DFT (PBE) predicts that a two-dimensional structure of ordered In0.5Ga0.5Se0.375S0.125Te0.5 (remark: doubtful: the cell and its end members may not have kept one structure) has a mixing enthalpy ΔH_mix with respect to InGaSeTe and InGaSTe in the same 2D structure of -0.454 meV/atom.